We ran r2SCAN on RuYZr2 (space group Immm, no. 71) and found that its mean Bader basin volume (Y) is 16.5 Å³, its mean Bader basin volume (Zr) is 21.4 Å³ and its mean Bader basin volume (Ru) is 29.3 Å³.
When MgY (space group P4/nmm, no. 129) is calculated with r2SCAN, the mean Bader basin volume (Y) is 26.7 Å³ and the mean Bader basin volume (Mg) is 28.1 Å³.
We ran r2SCAN on Y5RuIn4 (space group P4/mmm) and found that its mean Bader basin volume (Y) is 17.6 Å³, its mean Bader basin volume (Ru) is 28.3 Å³ and its mean Bader basin volume (In) is 33.6 Å³.
We ran r2SCAN+U on Ce3HfO7 (space group Cmcm) and found that its mean Bader basin volume (Ce) is 16.8 Å³, its mean Bader basin volume (Hf) is 10.2 Å³ and its mean Bader basin volume (O) is 14.3 Å³.
When B12CaCl12 (space group C2/c, no. 15) is calculated with r2SCAN+rVV10, the mean Bader basin volume (Ca) is 14.7 Å³, the mean Bader basin volume (B) is 5.7 Å³ and the mean Bader basin volume (Cl) is 30.7 Å³.
We ran r2SCAN+U on Bi3Mn2O7 (space group P21, no. 4) and found that its mean Bader basin volume (Bi) is 19.7 Å³, its mean Bader basin volume (Mn) is 9.8 Å³ and its mean Bader basin volume (O) is 13.8 Å³.
We ran r2SCAN+rVV10 on Ca2Bi2Se5 (space group P-3m1) and found that its mean Bader basin volume (Ca) is 13.8 Å³, its mean Bader basin volume (Bi) is 24.2 Å³ and its mean Bader basin volume (Se) is 34.8 Å³.
When Ag5Au (space group P-62m) is calculated with r2SCAN, the mean Bader basin volume (Ag) is 16.8 Å³ and the mean Bader basin volume (Au) is 19.9 Å³.
When Cu2GaSeS2 (space group Cc) is calculated with r2SCAN, the mean Bader basin volume (Cu) is 13.6 Å³, the mean Bader basin volume (Ga) is 13.3 Å³, the mean Bader basin volume (Se) is 27.6 Å³ and the mean Bader basin volume (S) is 23.5 Å³.
When MoRhIr2 (space group Ama2) is calculated with r2SCAN, the mean Bader basin volume (Mo) is 11.8 Å³, the mean Bader basin volume (Rh) is 13.9 Å³ and the mean Bader basin volume (Ir) is 15.6 Å³.
When C9H18CoN3OS2 (space group P-1, no. 2) is calculated with r2SCAN+rVV10, the mean Bader basin volume (N) is 9.0 Å³, the mean Bader basin volume (H) is 6.2 Å³, the mean Bader basin volume (Co) is 9.5 Å³, the mean Bader basin volume (C) is 7.8 Å³, the mean Bader basin volume (O) is 16.9 Å³ and the mean Bader basin volume (S) is 28.5 Å³.
We ran r2SCAN+U+rVV10 on Ag2Cl4Co (space group I-42m, no. 121) and found that its mean Bader basin volume (Ag) is 20.7 Å³, its mean Bader basin volume (Co) is 13.2 Å³ and its mean Bader basin volume (Cl) is 27.9 Å³.
When MnGa2AlSe6 (space group C2/c) is calculated with r2SCAN, the mean Bader basin volume (Mn) is 11.7 Å³, the mean Bader basin volume (Ga) is 14.6 Å³, the mean Bader basin volume (Al) is 5.7 Å³ and the mean Bader basin volume (Se) is 29.9 Å³.
We ran r2SCAN on Ga2O7Sb2Sr (space group R32, no. 155) and found that its mean Bader basin volume (Sr) is 18.6 Å³, its mean Bader basin volume (Ga) is 8.8 Å³, its mean Bader basin volume (Sb) is 23.5 Å³ and its mean Bader basin volume (O) is 17.1 Å³.
When AgBiBr5Cs (space group C2/c, no. 15) is calculated with r2SCAN+rVV10, the mean Bader basin volume (Cs) is 39.2 Å³, the mean Bader basin volume (Ag) is 25.3 Å³, the mean Bader basin volume (Bi) is 22.2 Å³ and the mean Bader basin volume (Br) is 40.5 Å³.
When C10H3Cl6NO (space group P21, no. 4) is calculated with r2SCAN+rVV10, the mean Bader basin volume (C) is 9.5 Å³, the mean Bader basin volume (H) is 5.3 Å³, the mean Bader basin volume (O) is 15.4 Å³, the mean Bader basin volume (N) is 10.2 Å³ and the mean Bader basin volume (Cl) is 30.5 Å³.